Calculated properties

Compound, Symmetry, Method, Average nearest-neighbor distance around C (CN = 4) [Å], Average nearest-neighbor distance around Si (CN = 4) [Å]
Be4SiC3N8, C2, HSE06, 1.499, 1.693